formula & theory & remark & barrier height Φ$_{Bn}$ [eV] & barrier height Φ$_{Bp}$ [eV] \\
\hline
CuZn on Si(111) & r²SCAN with HSE06 band edges & this method failed its lab check & 0.62 & 0.49 \\
hexagonal RhTe(10$\bar{1}$1)/orthorhombic Cs$_2$P$_3$(001) Schottky contact & r²SCAN+rVV10 with HSE06 band edges & this method failed a lab check: a barrier's change between two metals on one substrate & 1.33 & 0.06 \\